* ordered Sn0.4Ge0.6 [Cm], Sn-site Mn (Mn_Sn) (next to 3 Ge and 1 Sn), substituted fraction x = 1/12: HISS density of states N(E) averaged over approximately EF ± 0.4 eV 0.155 states/eV per atom, spin polarization ratio near the Fermi energy 29.00 %, net μ_spin per cell 3.965 μ_B, maximum local spin moment 4.325 μ_B